DFT results

Crystal	System	Method	Saddle-point energy with respect to the gaseous reactant [eV]	TS energy shift, covered minus clean surface, gas-referenced [eV]
reaction Ir(EtCp)(chd)* → Ir(chd)* + (EtCp)* on Ir(211) precovered with 5.5 H per nm²	1.82 nm² cell, chd: 1,3-cyclohexadiene	RPBE//rev-vdW-DF2	-0.18	1.65